DFT results

* amorphous In-Ga-O with In:Ga = 2:1, O atom (bonded to 3 In; 3.65 Å from the defect) at an O vacancy (charge 0; the missing O was bonded to 2 In and 1 Ga; nearest metals In at 1.7 Å, Ga at 1.9 Å, In at 2.4 Å, In at 3.4 Å and In at 3.4 Å): r²SCAN (remark: not checked against measurements; a learned potential made the glass; it may ionize in a larger cell; with the core hole its sign may differ) O 1s binding energy shift without final-state effects, relative to the O average in the defect-free film -0.42 eV, O 1s BE shift (initial state only, same atom, defective minus pristine) -0.06 eV